According to HSE06, a N vacancy (V_{N}) in beta-Si3N4 in P63/m, #176 (charge +2, spin 1/2, on the N site with 3 Si at a mean 1.73 Å, about Cs symmetry) (remark: this charge is never the stable one) has a total spin population on the N atoms of 0.35 electrons and a total spin population on the Si atoms of 0.65 electrons.